First-principles data

Compound & Case & Theory & Remark & Zero-point energy correction to the reaction energy (separated reactants to separated products) [eV] \\
\hline
a-HfO2 slab with a surface OH concentration of 6.7 per nm² & reaction O-H* + HfCp(NMe2)3 → O-Hf(C5H5)(NMe2)2* + HNMe2 (first ligand exchange), 1.19 nm² supercell & r2SCAN+rVV10 & one patch of a glass that a learned potential made & 0.07 \\